First-principles data

Formula & Symmetry & Case & Functional & Remark & E_vac − E_CBM [eV] & measured \\
\hline
CsBaI3 & Pnma & (001) surface, 10.1 Å film & DFT (r2SCAN) & - & 1.61 & - \\
zinc-blende aluminum antimonide(110) surface & - & 4.4 Å thick & HSE06@PBE & - & 3.47 & electron affinity = 3.65 eV (single crystal, (110) face, photoelectric threshold minus gap) \\
tungsten molybdenum sulfide (WMo2S6) & #8 & freestanding sheet, 1L & hybrid DFT (HSE06) & - & 4.02 & - \\
ordered Ba0.5Ca0.5F2(11-20) surface & #166 & 10.3 Å thick & PW91 & - & 1.00 & - \\
ordered MgS0.8Se0.2(11-20) surface & #160 & 6.0 Å thick & DFT (r2SCAN) & - & 2.75 & - \\
Zn3SSe2(100) surface & #36 & 5.9 Å thick & DFT (r2SCAN) & - & 3.38 & - \\
ordered Sn0.5Ge0.5Se0.5Te0.5 & #6 & freestanding sheet, 2-layer stack & HSE06@PBE & doubtful & 4.47 & - \\
zinc telluride(110) surface & #216 & 17.5 Å thick & DFT-PBE & - & 3.72 & ZnTe (F-43m): electron affinity = 3.5 eV (300 K) \\
wurtzite CdS & P63mc & (11-20) surface, 10.3 Å film & DFT (r2SCAN) & - & 4.10 & CdS (P63mc): electron affinity = 4.5 eV (n-type) \\
ST12 germanium(001) surface & - & 5.3 Å thick hydrogen-passivated film & DFT-PBE & - & 3.44 & - \\
ordered Ge0.5SiSn0.5C(11-20) surface & #156 & 7.1 Å thick & DFT-PBEsol & - & 4.27 & - \\
calcium chloride(110) surface & #225 & 7.0 Å thick & HSEsol & - & 1.43 & - \\
alpha-quartz silica(0001) surface & #154 & 11.0 Å thick & DFT-PBE & - & 4.72 & SiO2 (amorphous): electron affinity = 0.9 eV (300 K, approximate) \\
γ-GaSe & R3m & sheet, 2 layers & PBE+D3 & - & 3.88 & GaSe (phase not stated): electron affinity = 3.35 eV \\
InSbSeTe2 & R3m & sheet, 1 layer & PBE+D3(BJ) & doubtful & 5.08 & - \\
ordered Mg0.5Zn0.5O(10-10) surface & #166 & 4.4 Å thick & DFT-PBE & - & 3.28 & - \\
ordered Ge0.25Si0.75(100) surface & #10 & 12.8 Å thick hydrogen-passivated film & DFT-PBE & - & 3.82 & - \\
indium niobate(001) surface & #13 & 10.4 Å thick & PBE0@PBE & - & 3.34 & - \\
tin dioxide(0001) surface & #154 & 12.5 Å thick & DFT (r2SCAN) & - & 5.48 & SnO2 (P42/mnm): electron affinity = 4.3 eV \\
marcasite-type ruthenium ditelluride(010) surface & - & 16.0 Å thick & DFT-PBE & - & 4.47 & - \\
chalcostibite copper antimony disulfide(010) surface & #62 & 5.7 Å thick & PBE+D3 & - & 4.14 & CuSbS2 (Pnma): electron affinity = 3.43 eV (XPS) \\
yttrium scandium nitride (YSc4N5) & #71 & (010) face, 9.2 Å thick & revTPSS & - & 3.23 & - \\
antifluorite sodium sulfide(110) surface & - & 7.0 Å thick & HSE06@PBE & - & 2.29 & - \\
CdI2-type hafnium diselenide & - & freestanding sheet, 4-layer stack & DFT-PBE & - & 5.08 & - \\